| crystal | theory | result |
|---|---|---|
| interface of AlAs with InGaP (43.75% In), (001) orientation, at the in-plane lattice constant of GaAs | HSE06 + spin-orbit coupling | conduction band discontinuity ΔEc (positive if higher in In0.4375Ga0.5625P) 0.077 eV; valence band discontinuity ΔEv (positive if higher in AlAs) -0.093 eV; theoretical band gap of AlAs 1.971 eV; theoretical band gap of In0.4375Ga0.5625P 1.955 eV |
| HfRu(110) with a VRh3(110) overlayer | r2SCAN+rVV10 | work of separation 4.89 J/m^2; d_min (film–substrate) 2.58 angstrom; ΔΦ (VRh3 relative to HfRu) -0.16 eV |